r²SCAN-L predicts that K2AlGaSe4 (#1) (remark: doubtful: it includes the strain energy of another functional's geometry) has an E_rel (reference: C2 ordering, 100% unlike pairs) of -0.839 meV/atom.

rSCAN predicts that AgAlSiTe2Se2 (#1) (remark: doubtful: it includes the strain energy of another functional's geometry) has an E_rel (reference: C2 ordering, 100% unlike pairs) of 10.48 meV/atom.

SCAN0 gives In2AlGaS4 (#1) (remark: doubtful: it includes the strain energy of another functional's geometry) an E_rel (reference: C2 ordering, 100% unlike pairs) of -0.418 meV/atom.

HSE06 predicts that LaYSi2O7 (#12) (C2 order with 67% unlike pairs) has an E_rel (reference: C2 ordering, 100% unlike pairs) of 0.971 meV/atom.